Computed values

- tetragonal copper niobium selenide [P-42m, no. 111], antimony incorporated on the niobium sublattice, under -3% of biaxial strain in the (001) plane (on the ordered crystal's own axes), 1 in 4: LDA (remark: doubtful: it includes the strain energy of another functional's geometry) ΔE_sub 4.35 eV